1. (001)-oriented CuGa3As2Se2 surface in P-4m2, #115: r2SCAN+rVV10 (remark: may be polar) surface energy 1.2 J/m^2
2. LaSiBO5 in P3121: HSE06 largest principal value of the lattice thermal conductivity tensor at 300 K (HSE06) 5.93 W/(m K)
3. MgAlCrS4 in Imma, #74: r2SCAN+rVV10 density ρ 2.94 g/cc, energy relative to competing phases 4 meV per atom, energy of cohesion 4.42 eV atom⁻¹
4. Ho2Hg in I4/mmm: r2SCAN hyperbolic window width ΔE 0.00 eV, C* (CIE L*C*h) 4, color coordinate L* 74, a* (CIE 1976 L*a*b*) 2, b* -3, minimum plasma frequency over polarization directions 2.82 eV
5. (100)-oriented MnFe5 surface in Amm2, #38: r2SCAN surface energy 2.1 J/m^2
6. SmPdGe in Pnma: isotropic Eliashberg theory in r2SCAN r2SCAN-based critical temperature within the isotropic Migdal–Eliashberg formalism 2.8 K
7. CrTi2O5 in P-1, #2: r2SCAN+U net magnetization 0.0 Bohr magnetons per atom
8. ZrTaC2 in I41/amd, #141: r2SCAN bulk modulus B_0 284 GPa
9. Ca6MnAl(BO3)6 in P-1, #2: r2SCAN+U bulk modulus B_0 96 GPa
10. (21-31)-oriented Na3AgS2 surface in R-3c, #167: r2SCAN (remark: may be polar) surface energy 0.5 J/m^2
11. ordered Ba0.5Sr0.5ZrO3 in Cmmm, #65: HSE06 calculated band gap 4.7 eV
12. Zr2S in Pnnm: r2SCAN, from the optical spectrum free-carrier plasma energy 1.98 eV
13. Ca2YAu3 in Cmmm, #65: r2SCAN+rVV10 density ρ 9.20 g/cc, energy relative to competing phases 22 meV per atom, energy of cohesion 4.20 eV atom⁻¹, density of states at the Fermi level 0.57 per eV per atom
14. CuInTeS in I212121, #24: HSE06 maximum directional lattice thermal conductivity κ_lat at T = 300 K (BTE with HSE06 force constants) 4.92 W/(m K)
15. AgGaTe2 in I-42d: HSE06 net magnetization 0.0 Bohr magnetons per atom
16. Y5BeS4 in I4/m, #87: r2SCAN net magnetization 0.0 Bohr magnetons per atom
17. AgSn2Te3 in Immm, #71: r2SCAN+rVV10 density ρ 7.04 g/cc, energy relative to competing phases 14 meV per atom, energy of cohesion 3.16 eV atom⁻¹, density of states at the Fermi level 0.34 per eV per atom
18. gallium telluride in R-3m, #166: a calculation of effective masses (r2SCAN on HSE06+D3's structure, without spin-orbit coupling) vertical energy spacing from the valence band edge to the next band below 1.35 eV
19. LiGe3SbTe5 in R3m, #160: r2SCAN+rVV10 mean atomic volume 27 A^3/atom
20. DyYO3 in C2, #5: r2SCAN high-frequency dielectric constant ε_∞ (r2SCAN) 3.78
21. ZnTiNb2O8 in P2, #3: r2SCAN shear modulus G 67 GPa, Young's modulus 180 GPa
22. PbHg2O4 in Pbam, #55: r2SCAN heat of formation -0.6 eV atom⁻¹
23. PaVO5 in C2/c, #15: r2SCAN+U density ρ 5.03 g/cc, energy relative to competing phases -12 meV per atom
24. Ba7Nb4MoO20 in P3m1, #156, start: r²SCAN: G0W0 from r2SCAN lowest direct r2SCAN+G0W0 bandgap 4.70 eV, r2SCAN-based G0W0 direct–fundamental gap difference 0.04 eV